Ca2SnI6 [C2/m] / rVV10 / formation energy per atom: -1.62 eV/atom
NaZnAsO4 [I-4] / r2SCAN (remark: without LO-TO splitting) / highest optical phonon frequency at Γ: 839 cm^-1
InAl2B2As5 [R3m, rhombohedral], under +1.12% shear between [11-20] and [0001] / r2SCAN / nearest-neighbor distance averaged over all atoms: 2.260 Å / shortest As–neighbor distance in the first coordination shell: 2.074 Å / longest center-to-vertex distance in the As coordination polyhedron: 2.528 Å
LiNbIrTl [F-43m] / r2SCAN / isotropic average of the lattice thermal conductivity tensor at 300 K: 6.059 W/m-K / directionally averaged lattice thermal conductivity at 300 K without isotope scattering: 6.134 W/m-K
TiTaC [R3m, rhombohedral] / SevenNet-l3i5 (machine-learned potential) / min. optical phonon freq. at Γ (imag. as negative): 181.9 cm^-1
BiGaO3 [Cm, monoclinic], -1% biaxial strain parallel to (001) / AM05 / total energy per atom referenced to zero strain: 1.958 meV atom⁻¹ / direction-averaged in-plane stress σip (positive for tension): -2.384 GPa
Rb2NaAlCl6 [Fm-3m, cubic] / PBEsol / calculated band gap: 4.17 eV
MgHg2Zn3Te6 [P3m1, trigonal] / HSE06 (remark: without LO-TO splitting) / highest optical phonon frequency at Γ: 275 cm^-1